First-principles data

At the PBEsol level, Cs1 I4 In2 Tl1 (P2/m) shows a mean clamped-ion dielectric constant of 5.612 and a direction-averaged n(0) of 2.369.